DFT results

According to PBE+D3(BJ), SiO₂ (P3₂21, trigonal) (at 9 GPa) has an enthalpy with the P3121 phase taken as zero of 0.000 meV/atom.